DFT results

Within PBEsol, Pca2_1 HfO<sub>2</sub>:(La,Ce) with 12.5% La and 6.25% Ce on the cation sublattice and 3.12% charge-compensating V_O on the O sublattice (σ = 0, single SQS configuration, Hf<sub>26</sub>La<sub>4</sub>Ce<sub>2</sub>O<sub>62</sub>) (remark: the polar phase is strongly distorted) is found to have a tr(ε^S)/3 (static, relative) of 26.7, a static dielectric constant for E ∥ a (long axis), clamped cell of 23.8, a static dielectric constant along b at fixed strain of 27.6 and a polar-axis (c) static dielectric constant, strain-clamped of 28.8.
Dimethylbis(methylcyclopentadienyl)hafnium adsorbed on H/Si(100)-(2×1) at one H per dimer atom (slab cell with a surface area of 1.18 nm²) was studied in r2SCAN+rVV10 (remark: crowded by its periodic images), where its minimum distance between hydrogen atoms of the molecule and surface hydrogen atoms equals 2.20 angstrom.
gaseous WOCl3 (name: trichlorooxotungsten) was studied in ωB97X-D3(BJ), where its zero-point energy equals 0.186 eV, its ω<sub>min</sub> (harmonic) equals 66 cm⁻¹ and its ω<sub>max</sub> (harmonic) equals 1088 cm⁻¹.
Within HSE06 ΔSCF on r2SCAN geometries, the O atom (of those within 4 Å) whose 1s level changes most at an O vacancy holding one H (charge +1) in amorphous InGaZnO4 (remark: not checked against measurements; a learned potential made the glass; without the cell's charged background, about 0.2 eV higher per unit of positive charge; some sites aren't minima in HSE06; some sites include a lasting rearrangement of the glass) is found to have an O 1s ⟨ΔE<sub>b</sub>⟩ over 48 sites (zero at the mean O binding energy of the film without defects) of 0.17 eV, an O 1s core-level binding energy shift relative to the O average in the defect-free film (minimum over 48 sites) of -0.51 eV, a maximum ΔE<sub>B</sub>(O 1s) over 48 sites, referenced to the mean for O in the defect-free film of 1.02 eV, a ΔBE(O 1s) vs. the defect-free film's O mean, avg. of the 3 sites bonded to 1 Ga + 2 Zn of 0.32 eV, a ΔBE(O 1s) vs. the defect-free film's O mean, avg. of the 3 sites bonded to 2 In + 1 Ga of -0.07 eV and an avg. ΔBE(O 1s) (7 sites bonded to 2 In + 1 Ga + 1 Zn, vs. mean O BE of the defect-free film) of 0.12 eV.